NH3* → NH2* + H* on Ru(0001) precovered with 5.9 C2H5/nm², 1.02 nm² cell; rev-vdW-DF2 (remark: this method missed its lab check on clean surfaces' barriers); ETS − EIS, with the adsorbed reactant as initial state 1.19 eV; activation barrier for the back reaction starting from separately adsorbed products 1.32 eV; TS energy vs. gas-phase reactant 0.70 eV; transition-state energy relative to that on the clean surface, both referenced to the gas phase 0.67 eV
indium zinc oxide (amorphous, 5 In per 1 Zn), O atom (bonded to 4 In at 2.05 to 2.47 Å) (the higher in coupling of 2 such), defect-free, quenched sample 7; HSE06 on r²SCAN geometries (remark: such values missed their lab check; a learned potential made the glass); ¹⁷O quadrupolar coupling constant C_Q -3.50 MHz